First-principles data

Li3PS4 (Pmn21, no. 31)
functional: HSE
calculated band gap: 3.91 eV